compound	case	theory	remark	result
InMe3 adsorbed on θ-TaN(0001), with a full layer of NH in the places of the next N	coverage 1.12 per nm², intact	rev-vdW-DF2	not checked against measurements; an idealized termination	Ead (negative values indicate attraction to the surface) -0.56 eV
adsorbed SiCl₃CH₃ on Ni/Si-terminated NiSi(111)	-	RPBE//rev-vdW-DF2	the same calculation in rev-vdW-DF2 missed its lab check	adsorption energy, with more negative values meaning stronger binding 0.21 eV; formation energy with CH₄(g), SiH₄(g), HCl(g) and H₂(g) as reference species -1.75 eV
atomic Cl adsorbed on Si-terminated tetragonal MoSi2(112) precovered with 9.7 O per nm²	1.24 nm² cell	optB88-vdW//rev-vdW-DF2	the same calculation in rev-vdW-DF2 missed its lab check on clean surfaces; the surface itself rearranges; the layer rearranges into a lower form than its reference; the layer has a lower arrangement that the search missed; the search may have missed a lower arrangement of the layer; may include a further rebuilding of the surface	adsorption energy, with more negative values meaning stronger binding -3.72 eV; E_ads − E_ads(clean surface), positive if weaker 0.04 eV
InMe3 adsorbed on fluorinated bixbyite In2O3(111), with 10.1 F per nm²	coverage 0.56 per nm², intact	RPBE-D3//r2SCAN+rVV10	not checked against measurements; partly dissociated, with a bond stretched by over 18%; the gap nearly closes, so it's sensitive to the cell and method; one of several forms of this termination; at best metastable, as a reacted form is lower in r2SCAN+rVV10	Ead (negative values indicate attraction to the surface) -1.20 eV
cyclic adsorbate cyclo[C(CH₂CH₃)CH₂CH₂CH₂CH₂CH] on a Mo(111) slab	-	optB88-vdW//rev-vdW-DF2	the same calculation in rev-vdW-DF2 missed its lab check	adsorption energy, with more negative values meaning stronger binding -1.41 eV; formation energy w.r.t. CH₄(g) + H₂(g) 4.91 eV
B₂H₆/H(1 ML, fcc)/Ru(0001)	coverage 0.99 per nm², intact	r2SCAN+rVV10	not checked against measurements	Ead (negative values indicate attraction to the surface) -0.25 eV
Zr(NEtMe)4 adsorbed on bare Si(100), with buckled dimers (p(2×2))	coverage 0.42 per nm², intact	ωB97M-V//r2SCAN+rVV10	the same calculation in r2SCAN+rVV10 missed its lab check; partly dissociated, with a bond stretched by over 18%	Ead (negative values indicate attraction to the surface) -4.69 eV
SiH(NMe2)3 adsorbed on dried amorphous SiO2, with strained, exposed Si and 1.4 free OH per nm²	coverage 0.69 per nm², intact	rev-vdW-DF2//r2SCAN+rVV10	the same calculation in r2SCAN+rVV10 missed its lab check; one small patch, and a learned potential made the glass; the surface is metastable, as it has a lower form; at best metastable, as a reacted form is lower in r2SCAN+rVV10	Ead (negative values indicate attraction to the surface) -1.55 eV
SiPh(OMe)3 adsorbed on amorphous Al2O3 with 7.2 OH per nm²	coverage 0.45 per nm², intact	rev-vdW-DF2//r2SCAN+rVV10	not checked against measurements; one small patch, and a learned potential made the glass; the surface is metastable, as it has a lower form	Ead (negative values indicate attraction to the surface) -1.47 eV
C₂H₆ adsorbed on TiN(111) with a full monolayer of NH at the next N lattice sites	coverage 1.08 per nm², intact	vdW-DF2	not checked against measurements; an idealized termination	Ead (negative values indicate attraction to the surface) -0.22 eV
PH3 adsorbed on bare amorphous InGaZnO4	coverage 0.86 per nm², intact	HSE06-D3//r2SCAN+rVV10	not checked against measurements; one small patch, and a learned potential made the glass	Ead (negative values indicate attraction to the surface) -1.18 eV
MeOH adsorbed on Si0.5Ge0.5(100)-(2×1), with one H on each dimer atom	coverage 0.82 per nm², intact	RPBE-D3//r2SCAN+rVV10	not checked against measurements; one random arrangement of the alloy	Ead (negative values indicate attraction to the surface) -0.23 eV